* cubic FeRu2Ta (Fm-3m): PBEsol net magnetization 1.14 μB/atom
* cubic AgF6Fr2Ga (Fm-3m), Cd-for-Ga substitution (CdGa), on 1 of 4 sublattice sites: PBEsol (remark: doubtful) ΔE_sub 2.88 eV
* In2GeS (I-42d), (110) surface, 4.2 Å film: r2SCAN E_vac − E_CBM 3.59 eV
* tetragonal GaNSc2Y (P4/mmm), neutral interstitial B atom (B_i), simulation box of 30 atoms: PBEsol density of states N(E) averaged over approximately EF ± 0.4 eV 0.445 states/eV per atom
* orthorhombic AlGa2Ru3 (Cmmm), (010) surface plane, t_film = 19.0 Å: r2SCAN density of states N(E) averaged over approximately EF ± 0.2 eV 0.903 states/eV per atom
* Sr2Au2Bi (Cmmm), (110) surface, 13.5 Å film: PBEsol (remark: doubtful) work function Φ 2.66 eV
* orthorhombic SiZnZr2 (Amm2): HSE06 density of states N(E) averaged over approximately EF ± 0.2 eV 0.455 states/eV per atom, ⟨vF⟩ 5.117 10⁵ m/s
* cubic Ba2O6TaTi (Fm-3m), Mo-for-Ta substitution (MoTa), on 1 of 4 sublattice sites: r²SCAN+rVV10 (remark: doubtful) electron spin polarization in an energy window around EF 9.26 %, total magnetization of the cell 4.24 Bohr magnetons
* tetragonal NbPd6Zn (P4/mmm): r2SCAN density of states N(E) averaged over approximately EF ± 0.4 eV 0.435 states/eV per atom
* monoclinic HfSeTe (Pm): rev-vdW-DF2 density of states N(E) averaged over approximately EF ± 0.4 eV 0.161 states/eV per atom
* S5Se5Sn4Ti, neutral vacant Se site (VSe) (site 4 of 5) in a sheet, vs. pure elements, 30 atoms/cell: r2SCAN formation energy E_f 1.42 eV
* trigonal AlInNSb (P3m1), (11-20) surface plane, t_film = 5.8 Å: HSE06 calculated band gap 0.46 eV
* monoclinic Ca2O4Si (C2/c): HSE06 E_form -3.12 eV atom⁻¹ [experimental value: Ca2O4Si (β (larnite), P21/c): formation enthalpy = -2304.8 kJ/mol (298 K)]
* BaGa5 (P6/mmm): HSE06 density of states N(E) averaged over approximately EF ± 0.2 eV 0.414 states/eV per atom
* rhombohedral ordered Cd0.5Zn0.5Se (R3m), (11-20) surface plane, t_film = 4.1 Å: r2SCAN specific surface energy 0.29 J m⁻²
* rhombohedral Co4IrRu2 (R3m): PBEsol a 2.596 Å, length of lattice vector c 43.15 Å, crystal density 12.47 g/cm3, average nearest-neighbor distance 2.490 Å, shortest interatomic distance 2.427 Å